First-principles data

[HISS] KNaYScSe4 [P2/m]: calculated minimum vertical band gap = 2.914 eV